{"formula": "Tl2CoF5", "sg": "P4/mmm", "xc": "r2SCAN+U", "mass per unit volume [g/cm3]": 6.29, "decomposition energy (negative if stable) [meV atom⁻¹]": 65}
{"formula": "orthorhombic TiVNi₂Si₂", "sg": "Pmn2₁", "xc": "r²SCAN", "mass per unit volume [g/cm3]": 6.03, "decomposition energy (negative if stable) [meV atom⁻¹]": 5, "atomisation energy per atom [eV per atom]": 5.40, "DOS at EF [per eV per atom]": 0.31}
{"formula": "orthorhombic SiH₃Br", "sg": "Cmc2₁", "xc": "PBE+D3", "mass per unit volume [g/cm3]": 2.16}
{"formula": "SrRu2Si2", "sg": "I4/mmm", "xc": "GGA-PBE", "mass per unit volume [g/cm3]": 6.22, "decomposition energy (negative if stable) [meV atom⁻¹]": -155, "atomisation energy per atom [eV per atom]": 5.51, "DOS at EF [per eV per atom]": 0.39}